First-principles data

Within PBEsol, cubic boron arsenide [F-43m] (-0.8% equibiaxial strain in (001)) is found to have a strain-induced change in total energy of 1.955 meV/atom and an average in-plane stress (tensile positive) of -2.576 GPa.
Within PBE+D3(BJ), W2MoReS8 [Imm2] (-1.2% axial strain in the [100] direction) is found to have a cell parameter a of 3.100 Å, a b lattice parameter of 24.27 Å, a lattice parameter c of 5.475 Å, a mass per unit volume of 7.307 g/cm³, a mean distance to the closest neighbouring atom of 2.393 Å and a min. W–1NN distance of 2.399 Å.
Within PBEsol, anatase TiO2 [I41/amd] is found to have a cell parameter a of 3.773 Å, a lattice parameter c of 9.564 Å, a mass per unit volume of 3.896 g/cm³, a mean distance to the closest neighbouring atom of 1.930 Å, a min. Ti–1NN distance of 1.930 Å and a maximum distance from Ti to its first-shell neighbors of 1.985 Å. When it is measured, a = 3.784, c = 9.507 Å (anatase) and the density is 3.79 g/cm³ (anatase, single crystal).
Within SevenNet-0 (machine-learned potential), Mg3Cd4HgSe8 [Pm] (+2% biaxial strain in the (010) plane, other dimensions held) is found to have a strain-induced change in total energy of 6.851 meV/atom and an average in-plane stress (tensile positive) of 1.829 GPa.